Calculated properties

At the HSE06 level, Mg$_{2}$Si$_{2}$SbPAs$_{2}$ [C2] shows a calculated band gap of 1.57 eV.

At the PBEsol+DMFT level, Y3Ni3Zn2N2 [R-3m] shows a largest lasting moment of a d shell in the paramagnet of 0.073 μB, a largest instantaneous moment of a d shell of 1.011 μB and a mass enhancement of the quasiparticles of 1.196.

At the rev-vdW-DF2 level, AsO [Cmc2$_{1}$] (at 4.5 GPa) shows a density of states within about 0.4 eV of the Fermi level of 0.253 states/eV per atom.

According to PET-MAD-S 1.6 (machine-learned potential), SnSi$_{4}$ [I$\bar{4}$m2] has a volume of 22.8 Å³/atom.

According to r2SCAN, RhCo6 [C2/m] has a net magnetic moment of 1.74 μB/atom.

According to rev-vdW-DF2, InScN$_{2}$ [P$\bar{3}$m1] has a formation energy of -0.92 eV/atom.

According to r2SCAN, Bi$_{3}$SbSe$_{3}$ [P2$_{1}$/m] has a formation energy of -0.24 eV/atom.

At the N12 level, LaCoPbN [P4/nmm] shows a net magnetic moment of 0.10 μB/atom.

At the HSE06 level, Ti$_{4}$SnSiN$_{2}$ [P$\bar{6}$m2] shows a volume of 13.1 Å³/atom.

According to TPSS, PbFCl-type BaFI has a mean electron effective mass of 0.46 m_e.

According to LDA, SiClF3 [Cmc21] (at 4 GPa) has a calculated band gap of 6.07 eV.

At the PBEsol level, Ba$_{2}$AlGaSn$_{2}$H$_{2}$ [P3m1] shows a hole mass (harmonic mean over directions) of 0.390 m_e.

According to HSE06+D3, CH$_{4}$ [I$\bar{4}$3m] (at 1.5 GPa) (remark: doubtful: two programs disagree under rVV10) has a volume of 7.6 Å³/atom.

At the rVV10 level, TiMnFePt [F$\bar{4}$3m] (biaxially strained by +1.5% in the (001) plane) shows a density of states within about 0.2 eV of the Fermi level of 0.483 states/eV per atom, a mean Fermi velocity of 2.960 10⁵ m/s, a spin polarisation near the Fermi level of 45.88 %, a largest spin moment on one atom of 3.377 μB, a magnetocrystalline anisotropy (positive for an easy axis) of -0.033 meV/atom and a magnetocrystalline anisotropy per volume (positive for an easy axis) of -0.363 MJ/m³.

At the PBEsol level, Na2MnSnSe4 [I-4] (-1.2% uniaxial strain along [001]) shows a mean transverse strain of 0.361 %.

At the r2SCAN level, Hf$_{2}$MoWO$_{10}$ [Pm] (biaxially strained by -0.5% in the (001) plane) shows a longest distance from O to its first shell of neighbours of 2.176 Å and a strain normal to the (001) plane of 0.336 %.